Task: estimate the DFT (PBEsol) result for the Mo-Ni compound MoNi [No. 187] (remark: doubtful: the cell is unstable against strain in DFT).
Answer: elastic modulus C11 260.4 GPa, elastic modulus C12 325.4 GPa, elastic modulus C13 153.5 GPa, elastic modulus C33 428.5 GPa and elastic modulus C44 94.17 GPa

Q: What does DFT (PBEsol) give for beta-NiZn [No. 221] (remark: doubtful)?
A: The elastic modulus C11 is 164.5 GPa.

Task: estimate the PET-OMat-S (machine-learned potential) result for the Cr-Fe-Co-Ag compound CrFeCoAg [No. 216].
Answer: elastic modulus C11 137.5 GPa, elastic modulus C12 165.0 GPa and elastic modulus C44 30.31 GPa

Q: What does PET-OMAD-S+D3(BJ) (machine-learned potential) give for GeP2Pb [No. 156] (remark: doubtful: the cell is unstable against strain in DFT)?
A: The elastic modulus C11 is 78.32 GPa, the elastic modulus C12 is 26.73 GPa, the elastic modulus C13 is 7.92 GPa, the elastic modulus C33 is 61.02 GPa and the elastic modulus C44 is -11.52 GPa.